Calculated properties

compound & space group & case & functional & remark & result \\
\hline
monoclinic Ir₂AlO₆ (010) surface & C2/m, No. 12 & - & r2SCAN & - & surface energy σ 1.6 J/m2 \\
tetragonal IrMg₂ (001) surface & I4/mmm, No. 139 & - & r2SCAN & - & work function 3.1 eV \\
rhombohedral Sc₂BiYS₆ & R3, No. 146 & - & r2SCAN & - & computed band-gap energy 2.0 eV \\
tetragonal Be₂GeTe₄ & I4̄, No. 82 & neutral Ge vacancy defect & r2SCAN+rVV10 & - & net magnetic moment of the vacancy supercell relative to the pristine supercell 0.00 Bohr magnetons \\
orthorhombic perovskite HfCaO₃ & - & nonmagnetic calculation & r2SCAN & - & density ρ 6.98 g/cm^3; cohesive energy per atom 7.05 eV atom⁻¹ \\
rhombohedral Cr₂BaRb₂O₈ & R3̄m, No. 166 & - & HSE06 & - & computed minimum direct band gap 4.65 eV \\
Li5AuO4 & I-4 & - & r2SCAN & - & magnetic moment 0.0 μ_B/atom \\
monoclinic AlZn₂CuP₈ & P2₁/c, No. 14 & - & r2SCAN+rVV10 & - & shear modulus of elasticity 49 GPa; Young's modulus 123 GPa \\
LiMgZnAlS4 & I-4 & - & r2SCAN & - & computed minimum direct band gap 4.02 eV \\
orthorhombic Pd₂YSi & Pnma, No. 62 & - & r2SCAN & - & compression modulus 136 GPa \\
orthorhombic Al₂MgSiP₄ & Pmn2₁, No. 31 & - & r2SCAN & - & shear modulus of elasticity 43 GPa; Young's modulus 111 GPa \\
monoclinic CuNdO₃ & C2/m, No. 12 & - & r2SCAN & - & density ρ 6.33 g/cm^3; decomposition energy (negative if stable) -12 meV per atom \\
orthorhombic W₂ThSiC & Cmcm, No. 63 & - & r2SCAN & - & magnetic moment 0.0 μ_B/atom \\
rhombohedral CaSiTe₃ & R3̄, No. 148 & - & r2SCAN+rVV10 & - & cell volume per atom 32 Å³ per atom \\
orthorhombic ZnCd₂O₃ & Imm2, No. 44 & La atom occupying a Cd lattice site & a hydrogen-like model (on r2SCAN's band mass) & a hydrogen-like estimate & HSE06 energy separation between the deepest defect level and the nearest band edge 0.01 eV; ionisation energy of the La donor (E_CBM − E_D) from HSE06 0.01 eV \\
Pb17PdTi6O36 & Cm & - & r2SCAN+rVV10 & - & formation energy -1.7 eV atom⁻¹ \\